Nb3CN2 in P6322 by WC (remark: doubtful: it includes the strain energy of another functional's geometry) => ΔE_mix vs. P63/mmc NbN and P63/mmc NbC -20.19 meV/atom